Crystal, Symmetry, Case, Theory, Remark, Result
Y_Te in free-standing monolayer 2H-MoTe₂, -, -, HSE06, "such sites, shapes and spins missed their lab check", "overall spin moment when the charge is -1 0.0 Bohr magnetons; distance from Y to the nearest Mo atom, charge state q = -1 2.92 Å; Y Bader charge, charge state -1 1.48 e"
a free-standing (100) film of 8 cation layers cut from polar orthorhombic (Pca21) HfO2, -, "polar axis c, with 2 H2O taken up on each face per 25 Å² cell", r²SCAN+rVV10, not checked against measurements, mean d(M–H₂O) for surface H₂O bonded to 1 cation 2.30 Å; average Bader charge on surface H₂O species coordinated to 1 metal atom 0.02 e
α-cristobalite SiO₂(101) terminated by 4.9 non-geminal single silanol groups per nm², -, "reaction O-H* + RuCpEt(CO)2 → O-Ru(C5H5)(CO)2* + C2H6 (first ligand exchange), slab model with a 1.63 nm² lateral cell", ωB97M-V//r²SCAN+rVV10, r2SCAN+rVV10 missed its lab check on barriers, energy barrier measured from the adsorbed state 1.30 eV; transition-state energy relative to the separated reactants 0.56 eV; reverse activation energy from the adsorbed products 1.62 eV; overall kinetic barrier for reaction and desorption (largest cumulative climb between any state and a later one) 1.30 eV
amorphous In-Ga-Zn oxide (In:Ga:Zn = 3:1:2), -, "In atom (with a share of the trapped electrons; neighbours O at 2.10, 2.19, 2.20 and 2.37 Å; nearest metal In at 2.96 Å; 2.75 Å from the defect) at interstitial H (charge -1; as a hydroxyl; nearest metals In at 2.7 Å, In at 2.8 Å, In at 2.8 Å, Ga at 2.9 Å and Zn at 3.3 Å)", r²SCAN ΔSCF, "not checked against measurements; a learned potential made the glass; it may ionize in a larger cell; metals trap two of the electrons, and in HSE06 such forms are almost never as stable as charge +1; without the cell's charged background, about 0.2 eV higher per unit of positive charge", In 3d core-level binding energy shift relative to the In average in the defect-free film -0.52 eV
zinc-blende aluminum phosphide, #216, "S on the P site (S_P), chemical potentials referenced to the elemental phases", HSE06, not checked against measurements, "formation energy (EF = Eg/2) -0.70 eV; most stable charge state with the Fermi level at midgap 1 e; defect formation energy ΔHD,q (q = +1, EF = EV) -1.84 eV"
gas-phase reaction HfCpEt3 → HfCpHEt2 + C2H4, -, -, PBE0-D3(BJ)//ωB97M-V, not checked against measurements; the saddle lies below the separated products, single-step enthalpy barrier at 298 K 115.3 kJ/mol
gaseous YOCl⁻, -, "doublet, anion of: chlorooxoyttrium", ωB97X-D3(BJ), -, vibrational zero-point energy 0.077 eV
MgO, Fm-3m, "As on O's site, charge -1, no free-carrier scattering, 1e20 defects/cm³, 300 K, relaxation-time approximation", r²SCAN + T-matrix and Boltzmann transport, this method missed its lab check on dopants that give free carriers; the defect's scattering is probably a little low, phonon frequency at 50% cumulative lattice thermal conductivity 5.3 THz; phonon mean free path at 50% cumulative thermal conductivity 31 nm
the aqueous cleavage of the In-P bond of InCl2(H2O)-PH2 (a cluster model of InP) by OH⁻, -, "3 further explicit waters, etchant at 1 mol/L, hydrolysis", r²SCAN-D4/SMD//B3LYP-D4, "this method missed its lab check; the metal has fewer neighbors than in many solids, so may react far more easily than its film; the metal may hold too few waters; ωB97M-V's barriers on metals are below measured ones", largest free energy barrier at 25 °C measured from the reactants or any preceding minimum 82.7 kJ/mol; log10(k_Eyring/s⁻¹) per bond at 25 °C with 1 mol/L etchant -1.7
the gas-phase dissociation NiHCl⁺ (rearranged) → NiH⁺ + Cl, -, -, ωB97M-V//ωB97X-D3(BJ), not checked against measurements, fragmentation energy at 0 K 3.83 eV
"ZrO₂ + 3.12 at.% Ba (cation basis), orthorhombic Pbca, antipolar, with 1.56% of O sites empty to balance the dopant charge", -, "coherent with the (111) plane of the polar phase at -3% biaxial strain, in its own most stable orientation, one SQS supercell (Zr₃₁BaO₆₃)", PBEsol, not checked against measurements, "min(apc, bpc, cpc) 4.984 Å; length of the middle pseudocubic axis 5.059 Å; maximum pseudocubic lattice parameter 5.208 Å"
perovskite CaTiO₃ with 2 substitutional La_Ca and 1 V_Ca in 8 formula units, -, "lowest arrangement found, stress-free, space group Pmm2, pseudocubic axes a ≤ b ≤ c", r²SCAN+rVV10, "this method missed its lab check; the perovskite cell's tilts and polarity may come from its cation order; the cell is polar, so this may be a frozen ferroelectric's response", "soft-mode frequency along the a axis 64 cm-1; soft-mode frequency ωs in the b direction 117 cm-1; frequency of the soft mode polarized along c 84 cm-1; relative contribution of the soft mode to the lattice dielectric constant along a 0.61; soft-mode fraction of the ionic dielectric tensor component ε_ion,bb 0.31; fractional soft-mode contribution to ε_ion along c 0.37"
the reaction Ru(CH3NC(CH3)NCH2)(Me-amd)(CO)2* → Ru(Me-amd)(CO)2* + CH3NC(CH3)NCH2* on Ru(0001), -, "Me-amd: N,N'-dimethylacetamidinate", r²SCAN+rVV10//rev-vdW-DF2, this method puts whole depositions too far uphill, ΔE of reaction with adsorbates at infinite separation -0.55 eV
monoclinic zirconia, #14, "W on the Zr site (W_Zr), most stable geometry for each charge state", HSE06, not checked against measurements, "minimum principal component of the elastic dipole tensor, charge state +2, Fermi level at the valence band maximum (positive for expansion) -12.3 eV; intermediate principal value of the force dipole tensor (elastic dipole, positive for dilation of the crystal) in the +2 charge state, EF at the valence band top -5.6 eV; maximum eigenvalue of the elastic dipole tensor Pij for q = +2 and EF = E_VBM (positive = expansive) -0.1 eV"
stacking fault on (1 1 0) with displacement vector 1/4[1 -1 1] in C11b MoSi2, -, -, RPBE, not checked against measurements, stacking fault energy 0.286 J/m²
cubic indium arsenide, #216, "Sn on the As site (Sn_As), under the most favourable growth conditions for the dopant, Δμ_Sn = 0 eV and Δμ_As = -0.72 eV relative to the elemental phases", r²SCAN+rVV10 with HSE06 band edges, not checked against measurements, "defect formation energy ΔHD,q (q = 0, EF = EV) 1.01 eV; defect formation energy ΔHD,q (q = -1, EF = EV) 1.42 eV; formation energy (EF = Eg/2) 1.01 eV"
CuAu-I ordered InGaAs₂, -, "vacancy–H complex (V_In–Hᵢ), chemically ordered alloy, most stable configuration at every charge state", HSE06, not checked against measurements, "minimum principal component of the elastic dipole tensor, charge state -2, Fermi level at the valence band maximum (positive for expansion) -10.4 eV; intermediate principal value of the force dipole tensor (elastic dipole, positive for dilation of the crystal) in the -2 charge state, EF at the valence band top -8.8 eV; maximum eigenvalue of the elastic dipole tensor Pij for q = -2 and EF = E_VBM (positive = expansive) -1.9 eV"
C2H2 adsorbed on Mo(111), -, -, optB88-vdW//rev-vdW-DF2, the same calculation in rev-vdW-DF2 missed its lab check, adsorbate binding energy (negative = attractive) -3.23 eV; ΔE_form (ref. CH₄(g) and H₂(g)) 1.20 eV
the gas-phase dissociation GeEt2Cl2⁺ → GeEtCl2 + C2H5⁺, -, -, ωB97M-V//ωB97X-D3(BJ), not checked against measurements, fragmentation energy at 0 K 1.76 eV
gaseous RhBr3, -, name: rhodium tribromide, ωB97M-V without VV10//ωB97X-D3(BJ), not checked against measurements; a ground state's spin is unsure, "α_iso (static, electronic) 15.9 Å^3"
amorphous Si₃N₄ with 4.3×10¹⁴ cm⁻² NH₂ and 4.3×10¹⁴ cm⁻² NH, -, "HfCl4 adsorbed on a full inhibitor layer of 2,2,6,6-tetramethyl-3,5-heptanedione (enol) (bound by Hthd + NH2* → C11H19O2* + NH3; 1.7 per nm²), less one molecule per cell,, 1.16 nm² supercell, gas pressure 10 Pa", transition-state theory on rev-vdW-DF2//r²SCAN+rVV10, not checked against measurements; one patch of a glass that a learned potential made; the reference layer relaxed to a lower form; the slab has a lower form; with estimated vibrations, "log10 θeq of the intact molecule at 250 °C, neglecting reactions 0.0"
anatase TiO2 with 2 Nd for Ti and 1 O vacancy in 12 formula units, -, "lowest arrangement found, stress-free, space group P1", r²SCAN+rVV10, not checked against measurements; the anatase cell is partly reconstructed, mean titanium–ligand distance 1.909 Å; minimum bond length around Ti 1.728 Å; CN_eff(Ti) 5.1; maximum atomic displacement of Ti relative to its ideal position 0.93 Å; mean neodymium–ligand distance 2.394 Å; minimum bond length around Nd 2.243 Å
amorphous carbon-doped silicon oxide (SiCOH) with a methyl/Si molar ratio of two thirds (represented by Si₂₇C₁₈O₄₅H₅₄), -, one HF molecule, r²SCAN+rVV10, not checked against measurements; the glass is a bond-switching model, "solution energy at the most stable site (relative to the free gas, negative if bound, median of 5 cells) -0.56 eV; zero-point-corrected solution energy at the lowest-energy site (gas-phase reference, negative when bound, median over 5 cells) -0.49 eV"
anatase cell of 8 TiO₂ units in which yttrium replaces 2 of the titanium atoms and 1 oxygen atom is missing, -, "stress-free P1 structure, lowest-energy arrangement identified, parent anatase axes, a ≤ b", PBEsol on r²SCAN+rVV10 geometries, this method missed its lab check; the anatase cell is probably only metastable; the anatase cell is partly reconstructed, aa component of the electronic dielectric tensor 5.27; bb component of the electronic dielectric tensor 5.09; high-frequency dielectric constant along c 5.29